[r2SCAN+U] hexagonal FeLaCsO3 [P6_3/mmc]: atomic volume = 19.8 Å3/atom
[HSE06 hybrid DFT] orthorhombic BeNa4O3 [Imm2]: atomic volume = 12.3 Å3/atom
[r2SCAN+rVV10] monoclinic Ag4Cs3C16Cl7 [Pm]: atomic volume = 17.5 Å3/atom
[LAK] monoclinic AlMgKP2 [C2/m]: theoretical energy gap = 1.73 eV
[r2SCAN meta-GGA] monoclinic TmNaCs2O3 [C2/m] (remark: 4f moments left out): net magnetic moment μ = 0.00 Bohr magnetons per atom
[DFT (PBE)] tetragonal Ti3Mg2Ba2O10 [P4/mmm]: theoretical energy gap = 0.00 eV
[r2SCAN0] cubic potassium hexafluoroaluminate: net magnetic moment μ = 0.00 Bohr magnetons per atom
[r2SCAN+rVV10] orthorhombic Au2BaSe2 [Pnma]: net magnetic moment μ = 0.00 Bohr magnetons per atom